First-principles data

Within harmonic transition-state theory on optB88-vdW//rev-vdW-DF2, the dissociation of adsorbed HF into adsorbed F and H on Mo(110) with 11.6 preadsorbed C atoms per nm² (1.12 nm² cell) (remark: the same calculation in rev-vdW-DF2 missed its lab check on clean surfaces' barriers; the surface itself rearranges; the layer rearranges into a lower form than its reference; the layer has a lower arrangement that the search missed; counts from the reactant's rearranged layer; the search may have missed a lower arrangement of the layer; may include a further rebuilding of the surface) is found to have a lg(k_rev/s⁻¹) at 300 °C, site-normalised, unit coverages of -5.8.
CHCHCHCHC* dissociation to CCHCHCHC* + H* at the (10-15) surface of ruthenium was studied in harmonic transition-state theory on rev-vdW-DF2 (remark: this method missed its lab check on barriers), where its lg(k_rev/s⁻¹) at 300 °C, site-normalised, unit coverages equals 6.1.
Within harmonic transition-state theory on optB88-vdW//rev-vdW-DF2, the conversion of surface-bound Me-amd and H2O2 into surface-bound HMe-amd and OOH on rhodium (111) (HMe-amd: N,N'-dimethylacetamidine, Me-amd: N,N'-dimethylacetamidinate) (remark: the same calculation in rev-vdW-DF2 missed its lab check on barriers; a bond is so stretched that an adsorbate may be little more than its pieces; further bonds break past the saddle) is found to have a lg(k_rev/s⁻¹) at 300 °C, site-normalised, unit coverages of 12.2.
SiF2I2* → SiF2I* + I* on C49 TiSi2(021) (Si-terminated, a < c < b setting) was studied in harmonic transition-state theory on optB88-vdW//rev-vdW-DF2 (remark: the same calculation in rev-vdW-DF2 missed its lab check on barriers; a pose with a barely broken bond is lower), where its lg(k_rev/s⁻¹) at 300 °C, site-normalised, unit coverages equals -0.5.
the reaction MoOCl4* → MoCl4* + O* on Si-terminated hexagonal MoSi2(10-11) was studied in harmonic transition-state theory on r²SCAN+rVV10//rev-vdW-DF2 (remark: the same calculation in rev-vdW-DF2 missed its lab check on barriers; the surface itself rearranges; it probably has a faster way to split; only an estimate, as no saddle converged; further bonds break past the saddle), where its lg(k_rev/s⁻¹) at 300 °C, site-normalised, unit coverages equals 6.6.
the reaction Br2* → 2 Br* on Al-terminated γ-TiAl(110) was studied in harmonic transition-state theory on optB88-vdW//rev-vdW-DF2 (remark: the same calculation in rev-vdW-DF2 missed its lab check on barriers; no saddle, as the path falls straight to the products; a reactant or product has no intact minimum), where its lg(k_rev/s⁻¹) at 300 °C, site-normalised, unit coverages equals 5.4.